Computed values

[RPBE at r2SCAN's lattice] InGaZnO4 [P2/m], Al on Ga's site next to a vacancy of Ga, Ga and Zn ordered in rows, charge -3, C1 symmetry: mean distance from Al to 2 O neighbours (for the defect's Al) = 1.781 Å